Computed values

We ran PBEsol ΔSCF on r2SCAN geometries on Hf substituting for Al (Hf$_\text{Al}$) in wurtzite AlN (charge +1, atom: Al with 4 N at 1.88 to 1.96 Å, 4.9 Å from the defect) (remark: such values missed their lab check, which had only other elements) and found that its Al 2p XPS chemical shift relative to the defect-free host is 0.56 eV.
We ran PBEsol ΔSCF on r2SCAN geometries on As substituting for Al (As$_\text{Al}$) in sapphire (Al$_2$O$_3$) (charge -2, atom: Al with 6 O at 1.85 to 2.23 Å, 2.7 Å from the defect) (remark: such values missed their lab check, which had only other elements) and found that its Al 2p XPS chemical shift relative to the defect-free host is -0.76 eV.
We ran HSE06 ΔSCF on an Al atom (bonded to 4 O at 1.86 to 2.05 Å; 1.7 Å from the defect's centre; 4.1 Å into the amorphous Al2O3 from the interface at the Ga face (0001) of GaN) at an O vacancy (charge 0; 3.6 Å into the amorphous Al2O3 from the interface at the Ga face (0001) of GaN) in a stack of Al2O3 on GaN(0001) (remark: atoms' shifts narrowly missed their lab check; one small model of the interface; the glass has partly ordered; the frozen core made Al's shifts 12% off in test molecules) and found that its Al 2p binding energy shift with respect to the same atom without the defect is -0.97 eV.
When an Al atom (bonded to 4 O at 1.69 to 1.83 Å; 5.2 Å into the amorphous Al2O3 from the interface) in a stack of a-HfO$_2$/a-Al$_2$O$_3$ stack is calculated with PBEsol ΔSCF on HSE06 geometries (remark: atoms' shifts narrowly missed their lab check; one small model of the interface; the frozen core made Al's shifts 12% off in test molecules), the Al 2p CLS vs. mean BE inside a-Al$_2$O$_3$ is 0.24 eV, the initial-state contribution to the Al 2p core-level shift relative to the mean line inside the amorphous Al$_2$O$_3$ is 0.23 eV and the final-state term of ΔE$_B$(Al 2p) relative to the mean line inside the a-Al$_2$O$_3$ is 0.01 eV.